Simulation summary

Mn2S3 (R-3c) by HSE06 hybrid DFT -> theoretical band gap 0.00 eV
HgTe (P3221) by GW (G₀W₀@PBE) -> theoretical band gap 1.06 eV; vs experimental value: HgTe (F-43m): band gap 0.0 eV (300 K)